First-principles data

triclinic Al₃Ge₂K₆LiO₁₂ (#1) was studied in hybrid DFT (HSE06), where its calculated bandgap energy equals 4.86 eV.
Within hybrid DFT (HSE06), Ruddlesden-Popper Al₂La₂O₇Sr is found to have a calculated bandgap energy of 4.38 eV.